Crystal  Space group  System  Method  Remark  Result
Hf₂TiN₃  I4/mmm  spin-orbit: if heavy  Eliashberg theory (on r2SCAN's linear response, with PBEsol's spin-orbit correction)  -  r2SCAN superconducting coherence length in the clean limit, including any spin-orbit correction 35 nm; relative width of the superconducting gap distribution on the Fermi surface in r2SCAN, with any spin-orbit coupling correction 107 %; r2SCAN λ⟨ω²⟩ with spin-orbit correction where applied 919 meV²
In₂AlAs₃  I4̄m2  -  HSEsol, of the electrons alone, at long wavelengths  -  birefringence δ 0.017; refractive index 3.184
Na₃NbO₄ (sodium orthoniobate)  C2/m  -  r2SCAN+rVV10  -  net spin moment 0.00 μ_B/atom
BaLaNiNbO₆  P2₁/m  -  r2SCAN+U, with HSE06's ε∞  -  ω_max(Γ) with LO–TO splitting 802 cm^-1
Mg₂Cr₂VO₂(PO₄)₃  P1  -  r2SCAN+U  -  modulus of rigidity 85 GPa; Young's modulus (Y) 215 GPa
Ta2N  P42/mnm  -  r2SCAN, with independent particles  -  Im(ñ) of the film at 365 nm 2.73; film n at 365 nm 2.64
HgGa₂Si₆Se₂  P3̄m1  -  r2SCAN+rVV10  -  volume per atom 23.0 A^3/atom
La₂Be₂O₅ (lanthanum beryllate)  C2/c  (112̄) surface plane  r²SCAN  may be polar  surface energy per unit area 1.23 J m⁻²